Crystal & Symmetry & Case & Functional & Result \\
\hline
W3Mo3Co7 & R3m & +3% strain applied along the [0001] axis & PET-OMat-S (machine-learned potential) & volume per atom 13.0 Å3/atom \\
AgZn2GaO4 & P2/m & - & LDA & m_h* (harmonic average over directions) 0.583 m_e \\
Nb2W2Mo & I4/mmm & (001)-plane biaxial strain: +3% & LDA & volume per atom 16.6 Å3/atom \\
NiAs-type SnCu & - & at 9 GPa & PBE & density of states N(E) averaged over approximately E_F ± 0.2 eV 0.316 states/eV per atom; mean Fermi velocity ⟨v_F⟩ 11.63 10⁵ m/s \\
Pb4HfZrSn2O12 & Amm2 & - & PBE & theoretical minimum direct energy gap 2.300 eV \\
Si2GeO6 & C2 & +3% biaxial strain in the (001) plane, other dimensions held & PET-MAD-S 1.6 (machine-learned potential) & strain energy E_s 6.442 meV per atom; ⟨σ_∥⟩ (tension positive) 2.541 GPa \\
TeSe & P4/mmm & - & PET-MAD-S 1.6 (machine-learned potential) & volume per atom 27.4 Å3/atom \\
LiBiV2O7 & P2_1 & - & PBE+U & cell length a 5.207 Å; cell length b 9.224 Å; cell parameter along the c axis 7.982 Å; conventional-cell β 108.6 deg \\
FeIrNi2 & Fm-3m & - & MACE-MPA-0 (machine-learned potential) & frequency of the lowest Γ-point optical mode (negative values denote imaginary frequencies) 126.7 cm⁻¹ \\
Sc2LuAl3O9 & Cmmm & - & PBE & E_f -2.96 eV/atom \\
Mn2PtPd3Ni6 & Pmm2 & - & MACE-MPA-0 (machine-learned potential) & bulk modulus B_0 174 GPa \\
SrSnNb2O6 & P4/mmm & - & MACE-MPA-0 (machine-learned potential) & E_f -2.46 eV/atom \\